Calculated properties

compound & case & theory & remark & ΔH$_{rxn}$(298 K) [eV] \\
\hline
reaction TiCpCl3(g) + 9/2 [AlH(CH3)2]2(g) → TiAl(s) + AlCp(g) + 6 Al(CH3)3(g) + AlCl3(g) + 9/2 H2(g) & - & ωB97M-V with measured sublimation enthalpies and rev-vdW-DF2's formation energy of the solid & this method missed its lab check & 3.35 \\
reaction RuCl2(CO)3(g) + O3(g) → Ru(s) + 3 CO2(g) + Cl2(g) & - & CCSD(T) with measured sublimation enthalpies & - & -7.31 \\
overall reaction TiI4(g) + 2 Si2H6(g) = TiSi2(s) + 2 SiI2(g) + 6 H2(g) & - & ωB97M-V with measured sublimation enthalpies and rev-vdW-DF2's formation energy of the solid & this method missed its lab check & 0.99 \\
reaction 31/2 [NiCl2]2(g) + 7 H2(g) + 12 SiH4(g) → Ni31Si12(s) + 62 HCl(g) & - & ωB97M(2) with measured sublimation enthalpies and rev-vdW-DF2's formation energy of the solid & the same calculation in ωB97M-V missed its lab check & -34.50 \\
reaction Ni(acac)2(g) + 2 SiH4(g) → NiSi2(s) + 3 C2H2(g) + 4 CO(g) + 8 H2(g) & acac: acetylacetonate & CCSD(T) with measured sublimation enthalpies and rev-vdW-DF2's formation energy of the solid & - & 8.61 \\
reaction NbF5(g) + Si2Cl6(g) + 11/2 H2(g) → NbSi2(s) + 6 HCl(g) + 5 HF(g) & - & ωB97M(2) with measured sublimation enthalpies and rev-vdW-DF2's formation energy of the solid & the same calculation in ωB97M-V missed its lab check & 6.55 \\
reaction Rh(acac)(CO)2(g) + 1/2 BH3(g) → Rh(s) + 1/2 BH2OC(CH3)(CHC(CH3)(O))(g) + 2 CHCOH(g) + 1/2 CO2(g) & acac: acetylacetonate & ωB97M(2) with measured sublimation enthalpies & the same calculation in ωB97M-V missed its lab check & 4.01 \\
reaction 3 Ir(acac)3(g) + 5/2 Si2H6(g) → Ir3Si5(s) + 9/2 CH3CHCH2(g) + 9 CH2CO(g) + 9/2 C2H4(g) + 9/2 CO2(g) + 15/2 H2(g) & acac: acetylacetonate & ωB97M(2) with measured sublimation enthalpies and rev-vdW-DF2's formation energy of the solid & the same calculation in ωB97M-V missed its lab check & 9.18 \\
the reaction Ni(tmeda)Cl2(g) + 2 SiH2Cl2(g) → NiSi(s) + tmeda(g) + SiCl2(g) + 4 HCl(g) & tmeda: tetramethylethylenediamine & ωB97M(2) with measured sublimation enthalpies and rev-vdW-DF2's formation energy of the solid & the same calculation in ωB97M-V missed its lab check & 3.34 \\
reaction Co(iPr-dad)2(g) + 2 SiH2Cl2(g) → CoSi2(s) + 2 CH3CH(CH3)NCCHNC(CH3)CH3(g) + 2 H2(g) + 4 HCl(g) & iPr-dad: 1,4-diisopropyl-1,4-diazabutadiene & ωB97M-V with measured sublimation enthalpies and rev-vdW-DF2's formation energy of the solid & this method missed its lab check & 5.02 \\
MoF$_{6}$(g) + 7/2 SiH$_{3}$Cl(g) → MoSi$_{2}$(s) + 3/2 SiF$_{4}$(g) + 7/2 H$_{2}$(g) + 7/2 HCl(g) & - & ωB97M(2) with measured sublimation enthalpies and rev-vdW-DF2's formation energy of the solid & the same calculation in ωB97M-V missed its lab check & -7.41 \\
reaction Mo(PhEt)2(g) → Mo(s) + 3/2 cyclo[C(CHCH2)CHCHCHCHCH](g) + 2 C2H4(g) & PhEt: ethylbenzene & ωB97M(2) with measured sublimation enthalpies & the same calculation in ωB97M-V missed its lab check & 1.87 \\
the reaction WOF4(g) + 4 SiH3CH3(g) → WSi2(s) + 2 SiF2(g) + CO(g) + 15/2 H2(g) + 3 CH3(g) & - & ωB97M-V with measured sublimation enthalpies and rev-vdW-DF2's formation energy of the solid & this method missed its lab check & 6.03 \\
reaction Rh(C2H4)2Cp(g) + 2 Al(C2H5)3(g) → RhAl(s) + Al(C2H5)2Cp(g) + 5 C2H4(g) + C2H6(g) + H2(g) & - & ωB97M-V with measured sublimation enthalpies and rev-vdW-DF2's formation energy of the solid & this method missed its lab check & -0.92 \\
the reaction 5 Al(C2H5)3(g) + TaF5(g) → Ta(s) + 5 Al(C2H5)2F(g) + 5/2 C2H4(g) + 5/2 C2H6(g) & - & ωB97M-V with measured sublimation enthalpies & this method missed its lab check & -1.80 \\
the reaction Ir(C2H4)2Cp(g) + 49/2 O3(g) → Ir(s) + 9 CO2(g) + 49/2 O2(g) + 13/2 H2O(g) & - & ωB97M-V with measured sublimation enthalpies & this method missed its lab check & -100.60 \\
reaction 2 Ni(CH2CHCH2)2(g) + 4 SiHCl3(g) → Ni2Si(s) + 3 SiCl4(g) + 4 CH3CHCH2(g) & - & ωB97M(2) with measured sublimation enthalpies and rev-vdW-DF2's formation energy of the solid & the same calculation in ωB97M-V missed its lab check & -2.67 \\
reaction 3/2 [RhCl(PF3)2]2(g) + 11/4 Si2H6(g) → Rh3Si4(s) + 6 PF3(g) + 3/2 SiCl2(g) + 33/4 H2(g) & - & ωB97M-V with measured sublimation enthalpies and rev-vdW-DF2's formation energy of the solid & this method missed its lab check & -4.49 \\
reaction 2 RuH2(PF3)4(g) + 3/2 Si2H6(g) → Ru2Si3(s) + 8 PF3(g) + 13/2 H2(g) & - & ωB97M(2) with measured sublimation enthalpies and rev-vdW-DF2's formation energy of the solid & the same calculation in ωB97M-V missed its lab check & 1.26 \\
reaction Al(CH3CH(CH2)CH3)3(g) + Ni(PF3)4(g) → NiAl(s) + 3 CH3C(CH2)CH3(g) + 4 PF3(g) + 3/2 H2(g) & - & ωB97M-V with measured sublimation enthalpies and rev-vdW-DF2's formation energy of the solid & this method missed its lab check & 1.79 \\
reaction 1/2 [Al(N(CH3)2)3]2(g) + IrCp(CO)2(g) → IrAl(s) + CpH(g) + 3 CH3NCH2(g) + 2 CO(g) + H2(g) & - & ωB97M(2) with measured sublimation enthalpies and rev-vdW-DF2's formation energy of the solid & the same calculation in ωB97M-V missed its lab check & 4.96 \\
reaction Cu(P(CH3)3)(acac)(g) + 9/2 [AlH(CH3)2]2(g) → CuAl2(s) + AlH2(acac)(g) + 6 Al(CH3)3(g) + P(CH3)3(g) + 7/2 H2(g) & acac: acetylacetonate & ωB97M(2) with measured sublimation enthalpies and rev-vdW-DF2's formation energy of the solid & the same calculation in ωB97M-V missed its lab check & 1.23 \\
reaction Ru(EtCp)2(g) + 1/2 [AlCl3]2(g) + 13/2 H2(g) → RuAl(s) + 7 C2H4(g) + 3 HCl(g) & - & CCSD(T) with measured sublimation enthalpies and rev-vdW-DF2's formation energy of the solid & - & 5.23 \\
reaction 1/2 [RhCl(PF3)2]2(g) + SiHCl3(g) + 3/2 H2(g) → RhSi(s) + 2 PF3(g) + 4 HCl(g) & - & ωB97M-V with measured sublimation enthalpies and rev-vdW-DF2's formation energy of the solid & this method missed its lab check & 1.26 \\